Computed values

According to PBEsol, MnCoSi4 (space group No. 123) (cell parameters taken from MnOsSi4) has a lowest optical phonon at the zone centre (negative if imaginary) of 104.5 cm⁻¹.
At the r2SCAN level, full-Heusler MnCo2Si (biaxially strained by -0.5% in the (001) plane) shows a density of states within about 0.2 eV of the Fermi level of 0.278 states/eV per atom, a mean Fermi velocity of 5.663 10⁵ m/s, a spin polarisation near the Fermi level of 99.21 %, a largest spin moment on one atom of 3.142 μB, an energy relative to the unstrained cell of 0.553 meV/atom and a mean in-plane stress, positive in tension of -1.686 GPa. In the lab, unstrained MnCo2Si (Heusler, Fm-3m) shows an ordered moment of 3.57 μB (for Mn).
At the r2SCAN level, ScAgCuMg (space group No. 216) shows a lowest optical phonon at the zone centre (negative if imaginary) of 89.20 cm⁻¹.
At the r2SCAN level, AgBiOTe (space group No. 129) (applied [001]–[110] shear of +1.5%) shows a mean distance to the nearest neighbour of 2.619 Å, a shortest distance from Ag to its first shell of neighbours of 2.878 Å and a longest distance from Ag to its first shell of neighbours of 2.913 Å.